First-principles data

1. Cs2SnSe3 in C2/m: r2SCAN and r2SCAN+rVV10 frequency of the highest polar LO mode 283 cm⁻¹